First-principles data

According to PBE0-D3(BJ) on r²SCAN+rVV10 geometries, the reaction Si-CH3 + NH3 → Si-NH2 + CH4 of one molecule with one Si-CH3 bond in Si27C18O45H54 model of organosilicate glass (SiCOH) with a methyl-to-silicon ratio of 2:3 (one typical bond, r = 1.84 Å, θ(Si–C–X) = 109°/111°/113°, nearest neighbors of attacked Si: 3 O and 1 C, of leaving C: 3 H and 1 Si) (remark: not checked against measurements; the glass is a bond-switching model) has a ΔE(free molecule + empty glass → pre-reaction complex) of -0.26 eV.
At the r²SCAN on r²SCAN+rVV10 geometries level, the reaction Si-O + H2 → Si-H + H-O of one molecule with one Si-O bond in Si36O75H6 model of amorphous SiO2 with a 1:6 OH-to-Si ratio (scissile bond of 1.63 Å chosen to give a low-energy product, attacked Si center 4-fold coordinated by O, departing O 2-fold by Si with a bond angle of 125°) (remark: not checked against measurements; the glass is a bond-switching model) shows a ΔE(free molecule + empty glass → pre-reaction complex) of 0.29 eV.
At the r²SCAN on r²SCAN+rVV10 geometries level, the reaction Mg-O + H2O → Mg-OH + H-O of one molecule with one Mg-O bond in amorphous MgAl2O4 (at one 2.27 Å bond picked for a low transition state, with the attacked Mg bonded to 5 O, and the leaving O to 2 Al and 2 Mg at angles of 86°, 89° and 127° to the bond) (remark: not checked against measurements; a learned potential made the glass; other bonds change too; the search is unsure in glasses with a metal) shows a ΔE(free molecule + empty glass → pre-reaction complex) of -0.07 eV.
At the rev-vdW-DF2 on r²SCAN+rVV10 geometries level, the reaction Si-C + H2 → Si-H + H-C of one molecule with one Si-C bond in a-SiBCN containing 8 at.% H (Si28B24N54C8H10 cell) (one typical bond, r = 1.96 Å, θ(Si–C–X) = 80°/108°/134°, nearest neighbors of attacked Si: 3 N and 1 C, of leaving C: 1 B and 3 Si) (remark: not checked against measurements; the glass is a bond-switching model; this glass's gap and easiest reactions may be those of defects) shows a ΔE(free molecule + empty glass → pre-reaction complex) of 2.52 eV.
According to r²SCAN on r²SCAN+rVV10 geometries, the reaction Si-F + HF → Si-F + HF of one molecule with one Si-F bond in fluorosilicate glass (SiOF) with 7% F (modelled as Si36F8O68) (at one 1.58 Å bond picked for a low transition state, with the attacked Si bonded to F at 1.58, O at 1.60, O at 1.61 and O at 1.61 Å, and the leaving F to Si at 1.58 Å, the 1st of 2 such) (remark: not checked against measurements; the glass is a bond-switching model) has a ΔE(free molecule + empty glass → pre-reaction complex) of -0.33 eV.
At the rev-vdW-DF2 on r²SCAN+rVV10 geometries level, the reaction Si-CH3 + H2O → Si-OH + CH4 of one molecule with one Si-CH3 bond in organosilicate glass (SiCOH) with CH3/Si = 1 (Si22C22O33H66 model) (attack at the Si of one SiO2C2 unit, 1.85 Å bond picked for low saddle-point energy, leaving C attached to 3 H and 1 Si at 111°, 111° and 113° to this bond) (remark: not checked against measurements; the glass is a bond-switching model) shows a ΔE(free molecule + empty glass → pre-reaction complex) of -0.40 eV.
At the r²SCAN on r²SCAN+rVV10 geometries level, the reaction Si-O + NH3 → Si-NH2 + H-O of one molecule with one Si-O bond in a-Si2N2O (representative scissile bond of 1.61 Å, attacked Si center bearing 1 O and 3 N, departing O 2-fold coordinated by Si with a bond angle of 163°) (remark: not checked against measurements; a learned potential made the glass; other bonds change too) shows a ΔE(free molecule + empty glass → pre-reaction complex) of -0.39 eV.
According to r²SCAN+rVV10, the reaction Si-N + HCl → Si-Cl + H-N of one molecule with one Si-N bond in a-SiOCN containing 11 at.% H (Si40O40N18C10H14 cell) (single typical bond, r = 1.74 Å, nearest neighbors 3 O + 1 N for the attacked Si and 1 H + 2 Si for the leaving N, θ = 107° and 139° to the bond at that N) (remark: not checked against measurements; the glass is a bond-switching model) has a ΔE(free molecule + empty glass → pre-reaction complex) of -0.51 eV.
At the r²SCAN+rVV10 level, the reaction Si-Si + H2O → Si-OH + H-Si of one molecule with one Si-Si bond in SiOₓ (amorphous, x = 1.75, cell formula Si40O70) (at one 2.29 Å bond picked for a low transition state and as typical, with the attacked Si bonded to 3 O and 1 Si, and the leaving Si to 3 O and 1 Si at angles of 100°, 109° and 120° to the bond) (remark: not checked against measurements; the glass is a bond-switching model) shows a ΔE(free molecule + empty glass → pre-reaction complex) of 0.18 eV.
At the rev-vdW-DF2 on r²SCAN+rVV10 geometries level, the reaction Si-C + NH3 → Si-NH2 + H-C of one molecule with one Si-C bond in non-crystalline SiCN hydrogenated to 39 at.% H (cell formula Si36N22C28H54) (one typical bond, r = 1.9 Å, θ(Si–C–X) = 104°/110°/121°, nearest neighbors of attacked Si: 1 N and 3 C, of leaving C: 1 H and 3 Si) (remark: not checked against measurements; the glass is a bond-switching model) shows a ΔE(free molecule + empty glass → pre-reaction complex) of 0.15 eV.
According to r²SCAN+rVV10, the reaction Si-O + HF → Si-F + H-O of one molecule with one Si-O bond in a-Si4O5N2 (for one reaction site picked to give a low-energy product, where O joining 2 Si at 91° is displaced from Si bonded to 2 O and 2 N, breaking a 1.65 Å bond) (remark: not checked against measurements; a learned potential made the glass) has a ΔE(free molecule + empty glass → pre-reaction complex) of -0.16 eV.
According to PBE0-D3(BJ) on r²SCAN+rVV10 geometries, the reaction Al-O + CH3OH → Al-OCH3 + H-O of one molecule with one Al-O bond in a-Al2O3 (local geometry of one bond selected for a low transition state: length 2.08 Å, Al–O–Al angles involving it 88° and 125°, 5 O nearest neighbours at the attacked Al, 3 Al at the leaving O) (remark: not checked against measurements; a learned potential made the glass; other bonds change too; the search is unsure in glasses with a metal) has a ΔE(free molecule + empty glass → pre-reaction complex) of 0.98 eV.
At the PBE0-D3(BJ) on r²SCAN+rVV10 geometries level, the reaction Si-CH3 + HF → Si-F + CH4 of one molecule with one Si-CH3 bond in hydrogenated amorphous silicon carbide (SiC:H) with 42% H (modelled as Si40C44H60) (at one 1.88 Å bond picked as typical, with the attacked Si bonded to 1 H and 3 C, and the leaving C to 3 H and 1 Si at angles of 109°, 111° and 115° to the bond) (remark: not checked against measurements; the glass is a bond-switching model) shows a ΔE(free molecule + empty glass → pre-reaction complex) of 0.23 eV.
At the r²SCAN+rVV10 level, the reaction Si-O + H2O → Si-OH + H-O of one molecule with one Si-O bond in amorphous HfSiO4 (at one 1.65 Å bond picked for a low transition state, with the attacked Si bonded to 4 O, and the leaving O to 1 Si and 2 Hf at angles of 102° and 127° to the bond) (remark: not checked against measurements; a learned potential made the glass; other bonds change too; the search is unsure in glasses with a metal) shows a ΔE(free molecule + empty glass → pre-reaction complex) of -0.73 eV.
According to r²SCAN on r²SCAN+rVV10 geometries, the reaction Si-O + HF → Si-F + H-O of one molecule with one Si-O bond in densified form of amorphous SiO2 (for cleavage of one 1.65 Å bond selected for a low transition-state energy, where the attacked Si has 4 O neighbors and the departing O has 2 Si neighbors, with an Si–O–Si angle of 123°) (remark: not checked against measurements; the glass is a bond-switching model) has a ΔE(free molecule + empty glass → pre-reaction complex) of -0.16 eV.
According to r²SCAN on r²SCAN+rVV10 geometries, the reaction Si-H + H2S → Si-SH + H2 of one molecule with one Si-H bond in a-SiN:H ([H] = 20 at.%, cell composition Si44N62H26) (for one reaction site picked to give a low-energy transition state, where H bonded to 1 Si is displaced from Si bonded to 1 H and 3 N, breaking a 1.47 Å bond) (remark: not checked against measurements; the glass is a bond-switching model) has a ΔE(free molecule + empty glass → pre-reaction complex) of -0.40 eV.
At the r²SCAN+rVV10 level, the reaction Ti-O + NH3 → Ti-NH2 + H-O of one molecule with one Ti-O bond in amorphous TiO2 (at one 1.92 Å bond picked for a low transition state, with the attacked Ti bonded to 5 O, and the leaving O to 3 Ti at angles of 105° and 114° to the bond) (remark: not checked against measurements; a learned potential made the glass; other bonds change too; the search is unsure in glasses with a metal) shows a ΔE(free molecule + empty glass → pre-reaction complex) of -0.60 eV.
According to r²SCAN on r²SCAN+rVV10 geometries, the reaction Si-C + NH3 → Si-NH2 + H-C of one molecule with one Si-C bond in amorphous silicon oxycarbide with 9% C and no H (modelled as Si42C10O64) (at one 1.96 Å bond picked for a low product, with the attacked Si bonded to 3 O and 1 C, and the leaving C to 4 Si at angles of 105°, 106° and 127° to the bond) (remark: not checked against measurements; the glass is a bond-switching model; other bonds change too) has a ΔE(free molecule + empty glass → pre-reaction complex) of -0.32 eV.
According to r²SCAN+rVV10, the reaction B-O + H2 → B-H + H-O of one molecule with one B-O bond in borophosphosilicate glass with three B and two P to 14 Si (modelled as Si28B6P4O75) (at one 1.37 Å bond picked as typical, with the attacked B bonded to 3 O, and the leaving O to 1 B and 1 Si at an angle of 138° to the bond) (remark: not checked against measurements; the glass is a bond-switching model) has a ΔE(free molecule + empty glass → pre-reaction complex) of -0.11 eV.
According to rev-vdW-DF2 on r²SCAN+rVV10 geometries, the reaction Si-C + H2 → Si-H + H-C of one molecule with one Si-C bond in OSG (SiCOH) with a Si-CH2-Si to Si-O-Si ratio of 1:3 (Si32C16O48H32 cell) (attack at the Si of one SiO1C3 unit, 1.86 Å bond picked for low saddle-point energy, leaving C attached to 2 H and 2 Si at 99°, 107° and 132° to this bond) (remark: not checked against measurements; the glass is a bond-switching model) has a ΔE(free molecule + empty glass → pre-reaction complex) of 0.03 eV.
At the PBE0-D3(BJ) on r²SCAN+rVV10 geometries level, the reaction Si-O + H2O → Si-OH + H-O of one molecule with one Si-O bond in glassy phosphosilicate network of composition Si32P4O74 with 0.125 P atoms per Si (a single typical 1.6 Å bond between the attacked Si (bound to 4 O) and the leaving O (bound to 2 Si, bond angle 161°)) (remark: not checked against measurements; the glass is a bond-switching model) shows a ΔE(free molecule + empty glass → pre-reaction complex) of -0.35 eV.
At the r²SCAN+rVV10 level, the reaction Si-H + HF → Si-F + H2 of one molecule with one Si-H bond in hydrogenated amorphous silicon, with 10% H (modelled as H12Si108) (at one 1.49 Å bond picked as typical, with the attacked Si bonded to 2 H and 2 Si, and the leaving H to 1 Si) (remark: not checked against measurements; a learned potential made the glass; some cells of the glass have a lower form) shows a ΔE(free molecule + empty glass → pre-reaction complex) of 0.27 eV.
According to rev-vdW-DF2 on r²SCAN+rVV10 geometries, the reaction As-Se + H2O → As-OH + H-Se of one molecule with one As-Se bond in a-As2Se3 (for cleavage of one 2.52 Å bond selected for a low transition-state energy, where the attacked As has 3 Se neighbors and the departing Se has 2 As neighbors, with an As–Se–As angle of 87°) (remark: not checked against measurements; a learned potential made the glass; includes a lasting rearrangement of the glass) has a ΔE(free molecule + empty glass → pre-reaction complex) of -0.16 eV.